Calculated properties

α-In2Se3-type single layer of AlInS2Se whose five atomic planes run S, Al, Se, In, S from the bottom up, polar form = fourfold metal below, uniform switching path, fixed lattice constants / DFT-PBEsol (remark: not checked against measurements) / Eb (polar → reversed) 23.30 meV per 5-atom cell / switching barrier back from the reversed form 50.52 meV per 5-atom cell